| crystal | symmetry | case | theory | result |
|---|---|---|---|---|
| PdTeO3 | P21/m | S(O) defect (3-fold site), 1 in 18 | optB88-vdW | calculated width of the largest electronic gap close to EF 0.667 eV; calculated E_gap (HOMO-LUMO) 0.667 eV |
| Mg3Hf2TaN6 | C2/m | neutral V(Mg) defect (site 1 of 2), 36-atom cell | r²SCAN+rVV10 | density of states within about 0.4 eV of the Fermi energy 0.100 states/eV per atom |
| ordered Hg0.5Zn0.5S0.75Se0.25 | Cm | (010) surface, 10.0 Å film | PBEsol | electron affinity 4.48 eV |
| RuPS | P21/c | - | r2SCAN | calculated bandgap 0.69 eV |